Simulation summary

Cr3Si-type triniobium aluminide, relaxed using the r2SCAN functional by LAK + Boltzmann transport with a constant mean free path (remark: the same calculation in r2SCAN missed its lab check; the lattice has imaginary phonons at 295 K in one or more functionals) → 295 K Hall concentration (unsigned, from the mean Hall coefficient) 4.88 ×10²² cm⁻³, μ$_{H}$(295 K) per nm of mean free path 1.73 cm2/V·s
tetragonal Sc$_{2}$Ir$_{5}$SiB$_{2}$ in P4/mbm, no. 127, relaxed using the r2SCAN functional by r2SCAN + SOC + Boltzmann transport with a constant mean free path (remark: the same calculation in r2SCAN missed its lab check; so anisotropic that a polycrystal's value can lie far from the mean) → 295 K Hall concentration (unsigned, from the mean Hall coefficient) 0.740 ×10²² cm⁻³, μ$_{H}$(295 K) per nm of mean free path 3.59 cm2/V·s
cubic Ir$_{3}$Sn$_{7}$ in Im-3m, no. 229, relaxed using the r2SCAN functional by PBEsol + Boltzmann transport with a constant mean free path (remark: the same calculation in r2SCAN missed its lab check) → 295 K Hall concentration (unsigned, from the mean Hall coefficient) 0.0882 ×10²² cm⁻³, μ$_{H}$(295 K) per nm of mean free path 8.11 cm2/V·s
hexagonal Hf$_{6}$PtAl$_{2}$ in P-62m, no. 189, relaxed using the r2SCAN functional by r2SCAN + Boltzmann transport with a constant mean free path (remark: this method missed its lab check; so anisotropic that a polycrystal's value can lie far from the mean) → 295 K Hall concentration (unsigned, from the mean Hall coefficient) 1.44 ×10²² cm⁻³, μ$_{H}$(295 K) per nm of mean free path 2.98 cm2/V·s
hexagonal copper(II) selenide, relaxed using the r2SCAN functional by r2SCAN + Boltzmann transport with a constant mean free path (remark: this method missed its lab check; so anisotropic that a polycrystal's value can lie far from the mean) → 295 K Hall concentration (unsigned, from the mean Hall coefficient) 1.08 ×10²² cm⁻³, μ$_{H}$(295 K) per nm of mean free path 2.36 cm2/V·s
LiIrAl2 in Fm-3m, r2SCAN structure by HSE06 + Boltzmann transport with a constant mean free path (remark: the same calculation in r2SCAN missed its lab check) → 295 K Hall concentration (unsigned, from the mean Hall coefficient) 12.9 ×10²² cm⁻³, μ$_{H}$(295 K) per nm of mean free path 0.571 cm2/V·s
tetragonal LiGe in I4$_{1}$/a, no. 88, relaxed using the r2SCAN functional by HSE06 + Boltzmann transport with a constant mean free path (remark: the same calculation in r2SCAN missed its lab check; its Fermi surface is small, so slight doping could change this greatly) → 295 K Hall concentration (unsigned, from the mean Hall coefficient) 0.0664 ×10²² cm⁻³, μ$_{H}$(295 K) per nm of mean free path 3.89 cm2/V·s
cubic LaRhSi in P2$_{1}$3, no. 198, relaxed using the r2SCAN functional by LAK + Boltzmann transport with a constant mean free path (remark: the same calculation in r2SCAN missed its lab check) → 295 K Hall concentration (unsigned, from the mean Hall coefficient) 0.573 ×10²² cm⁻³, μ$_{H}$(295 K) per nm of mean free path 2.87 cm2/V·s
hexagonal ScPdSn in P-62c, no. 190, relaxed using the r2SCAN functional by r2SCAN + Boltzmann transport with a constant mean free path (remark: this method missed its lab check; the bands' parts of the mean Hall coefficient nearly cancel, so unequal scattering could change even its sign; so anisotropic that a polycrystal's value can lie far from the mean) → 295 K Hall concentration (unsigned, from the mean Hall coefficient) 3.03 ×10²² cm⁻³, μ$_{H}$(295 K) per nm of mean free path 0.494 cm2/V·s
orthorhombic NiSi$_{2}$P$_{3}$ in Imm2, no. 44, structure optimized with r2SCAN, axes chosen so that b > c > a by LAK + Boltzmann transport with a constant mean free path (remark: the same calculation in r2SCAN missed its lab check; so anisotropic that a polycrystal's value can lie far from the mean) → 295 K Hall concentration (unsigned, from the mean Hall coefficient) 0.267 ×10²² cm⁻³, μ$_{H}$(295 K) per nm of mean free path 6.24 cm2/V·s
Nb5GaSn2 in I4/mcm, r2SCAN structure by LAK + Boltzmann transport with a constant mean free path (remark: the same calculation in r2SCAN missed its lab check) → 295 K Hall concentration (unsigned, from the mean Hall coefficient) 5.87 ×10²² cm⁻³, μ$_{H}$(295 K) per nm of mean free path 0.483 cm2/V·s
YCuSb2 in P4/nmm, r2SCAN structure by r2SCAN + SOC + Boltzmann transport with a constant mean free path (remark: the same calculation in r2SCAN missed its lab check; the mean Hall coefficient's sign depends on the scattering that is assumed; so anisotropic that a polycrystal's value can lie far from the mean) → 295 K Hall concentration (unsigned, from the mean Hall coefficient) 16.3 ×10²² cm⁻³, μ$_{H}$(295 K) per nm of mean free path 0.188 cm2/V·s
orthorhombic LuNiGa in Pnma, no. 62, structure optimized with r2SCAN, axes chosen so that c > a > b by LAK + Boltzmann transport with a constant mean free path (remark: the same calculation in r2SCAN missed its lab check; so anisotropic that a polycrystal's value can lie far from the mean) → 295 K Hall concentration (unsigned, from the mean Hall coefficient) 2.23 ×10²² cm⁻³, μ$_{H}$(295 K) per nm of mean free path 1.90 cm2/V·s
orthorhombic LiSr$_{2}$Ge$_{3}$ in Fddd, no. 70, structure optimized with r2SCAN, axes chosen so that c > b > a by LAK + Boltzmann transport with a constant mean free path (remark: the same calculation in r2SCAN missed its lab check; its Fermi surface is small, so slight doping could change this greatly; so anisotropic that a polycrystal's value can lie far from the mean) → 295 K Hall concentration (unsigned, from the mean Hall coefficient) 0.334 ×10²² cm⁻³, μ$_{H}$(295 K) per nm of mean free path 1.07 cm2/V·s
hexagonal Ta$_{5}$Ge$_{3}$B in P6$_{3}$/mcm, no. 193, relaxed using the r2SCAN functional by r2SCAN + SOC + Boltzmann transport with a constant mean free path (remark: the same calculation in r2SCAN missed its lab check) → 295 K Hall concentration (unsigned, from the mean Hall coefficient) 3.51 ×10²² cm⁻³, μ$_{H}$(295 K) per nm of mean free path 0.961 cm2/V·s
tetragonal zirconium trialuminide, relaxed using the r2SCAN functional by HSE06 + Boltzmann transport with a constant mean free path (remark: the same calculation in r2SCAN missed its lab check) → 295 K Hall concentration (unsigned, from the mean Hall coefficient) 7.02 ×10²² cm⁻³, μ$_{H}$(295 K) per nm of mean free path 0.457 cm2/V·s